DFT (PBEsol) run on Ti8Ta2C5 (space group P-1), Mo substituting for Ti (site 2 of 4), 1 in 16 finished: average DOS within approximately ±0.4 eV of the Fermi level = 0.653 states/eV per atom
HSE06 hybrid DFT run on ScAu2AgGa2 (space group P-3m1), (11-20) surface, 6.7 Å film finished: computed energy band gap = 0.00 eV
HSE06 hybrid DFT run on monoclinic SnGaF5 (space group C2/c), point defect Tl_Sn, 1 out of 4 finished: computed largest spacing between adjacent energy levels near the Fermi level = 2.491 eV, computed gap between the highest occupied and lowest unoccupied levels = 1.597 eV, cell spin magnetic moment = 1 μ_B, maximum site-projected spin moment = 0.257 μ_B
PET-OMat-S (machine-learned potential) run on HfPt3Se5Te3 (space group P3m1), neutral Te vacancy (site 2 of 3), 36-atom cell, from the pure elements (remark: doubtful: it includes the strain energy of another functional's geometry) finished: energy of formation = 2.26 eV
mBEEF run on CaMgCu (space group P21/c), Sn substituting for Mg, 1 in 8 finished: average DOS within approximately ±0.4 eV of the Fermi level = 0.507 states/eV per atom
DFT (PBEsol) run on orthorhombic Zr2TaGe6 (space group C222) finished: average DOS within approximately ±0.4 eV of the Fermi level = 0.322 states/eV per atom, mixing enthalpy with respect to P6222 ZrGe2 and P6222 TaGe2 = -12.22 meV per atom
HISS run on tetragonal BaMnRhP2 (space group I-4m2), (1 0 0) facet, 3.9 Å slab finished: computed energy band gap = 0.00 eV
r2SCAN meta-GGA run on tetragonal Sr2Rh4InAs3 (space group P-4m2), neutral point defect Vac_Rh (site 1 of 3), 30-atom cell, chemical potentials of the pure elements finished: energy of formation = 1.01 eV